Computed values

PBEsol on HSE06 geometries run on wurtzite AlN (space group P63mc), Co on Al's site, charge -1, spin 3/2, about C3v symmetry finished: summed spin population Σρ(Al) = 0.11 electrons, summed spin population Σρ(Co) = 2.39 electrons, summed spin population Σρ(N) = 0.50 electrons
DD-PBE0 on HSE06 geometries run on alpha-Al2O3 (space group R-3c), aluminum-site carbon adjacent to aluminum-site zirconium, charge state -1, total spin 1/2, approximate point group C1 (remark: this charge is never the stable one) finished: summed spin population Σρ(Al) = 0.02 electrons, summed spin population Σρ(C) = 0.70 electrons, summed spin population Σρ(O) = 0.20 electrons, summed spin population Σρ(Zr) = 0.08 electrons
hybrid DFT (HSE06) run on HfZrO4 (space group Pc), Al on Hf's site next to Ga on Hf's site, polar orthorhombic phase, Hf and Zr in alternate (001) planes, charge -1, spin 1/2, about C1 symmetry (remark: this charge is never the stable one) finished: summed spin population Σρ(Al) = -0.01 electrons, summed spin population Σρ(Ga) = 0.00 electrons, summed spin population Σρ(Hf) = 0.00 electrons, summed spin population Σρ(O) = 1.02 electrons, summed spin population Σρ(Zr) = -0.01 electrons
PBEsol on HSE06 geometries run on anatase (TiO2), titanium-site aluminum adjacent to hydrogen in an interstitial position, q = +1, S = 1/2, approximate Cs symmetry (remark: a lower, rearranged state exists) finished: summed spin population Σρ(Al) = -0.01 electrons, summed spin population Σρ(H) = 0.00 electrons, summed spin population Σρ(O) = 1.05 electrons, summed spin population Σρ(Ti) = -0.04 electrons
r2SCAN on HSE06 geometries run on hexagonal BN, boron-site aluminum adjacent to boron-site beryllium, at the experimental lattice, charge +1, S = 1, approximate C1 symmetry finished: summed spin population Σρ(Al) = 0.00 electrons, summed spin population Σρ(B) = -0.06 electrons, summed spin population Σρ(Be) = 0.00 electrons, summed spin population Σρ(N) = 2.06 electrons
r2SCAN on HSE06 geometries run on cubic diamond (C), aluminum–vacancy pair, q = 0, S = 1/2, approximate Cs symmetry finished: summed spin population Σρ(Al) = 0.02 electrons, summed spin population Σρ(C) = 0.98 electrons
PBEsol on HSE06 geometries run on monoclinic ZrO2 (space group P21/c), Al on Zr's site next to interstitial H, charge -1, spin 1/2, about C1 symmetry (remark: this charge is never the stable one) finished: summed spin population Σρ(Al) = 0.00 electrons, summed spin population Σρ(H) = 0.01 electrons, summed spin population Σρ(O) = 0.31 electrons, summed spin population Σρ(Zr) = 0.69 electrons
PBEsol on HSE06 geometries run on 4H-SiC (space group P63mc), Al on Si's site next to Be on Si's site, 4H polytype, charge -1, spin 1, on the hexagonal site of Si and the hexagonal site of Si, about C1 symmetry (remark: the ground state is unsure) finished: summed spin population Σρ(Al) = 0.03 electrons, summed spin population Σρ(Be) = 0.09 electrons, summed spin population Σρ(C) = 1.74 electrons, summed spin population Σρ(Si) = 0.13 electrons